formula  space group  case  theory  remark  result
ErHg2Cd  Fm-3m  (331) surface  DFT-LDA  -  surface energy 1.08 J/m²
Ac2CuO4  P4/nmm  -  r2SCAN+U  -  calculated band gap 1.09 eV
TiHfBa₂O₆  Fm3̄m  -  r2SCAN meta-GGA  -  formation energy -3.53 eV per atom
LuSc6Se8  Fm-3m  -  r2SCAN meta-GGA  -  volume 21.7 Å³ per atom
Bi₄Ir₃NiHf₃Lu  R3m  (112̄0) slab, non-spin-polarized  r2SCAN+rVV10  -  surface energy 1.67 J/m²
MgTi4N4  I4/m  spin-orbit: if heavy  r2SCAN meta-GGA  -  resistivity at 300 K of a square wire 8 nm wide in r2SCAN, with any correction for spin-orbit coupling 16.1 μΩ cm
Re₂TaTi  Fm3̄m  -  DFT (PBEsol)  -  bulk modulus 276 GPa
Ca2ReAgH6  Fm-3m  -  r2SCAN meta-GGA  -  density 5.98 g/cm³; energy above competing phases 78 meV/atom; cohesive energy 3.20 eV/atom
LiGe  I4₁/amd  -  r2SCAN meta-GGA  -  magnetic moment 0.00 μB per atom
BaPdAs2O7  C2/m  -  HSE06 hybrid DFT  -  calculated least direct gap 3.39 eV; calculated band gap with spin-orbit coupling 3.29 eV
NdCrB4  Cmmm  -  HSE06 hybrid DFT  4f levels left out  calculated band gap 0.00 eV
ReSc₃C₄  Immm  -  r2SCAN meta-GGA  -  magnetic moment 0.00 μB per atom